Calculated properties

crystal	space group	method	hole mass (harmonic mean over directions) [m_e]	shear modulus (Hill average) [GPa]	Young's modulus (Hill average) [GPa]	elastic constant C11 [GPa]	elastic constant C12 [GPa]
SnHfF6	Fm-3m, #225	GGA-PBEsol	0.681	15.86	43.49	130.9	19.19